Simulation summary

## bismuth gallium hafnium oxide (BiGaHfO5) (C2/c)
HSE06 results
calculated band-gap energy: 3.09 eV